hexagonal Fe6GaSn (P-6m2, hexagonal) | DFT (PBEsol) | E_form -0.04 eV per atom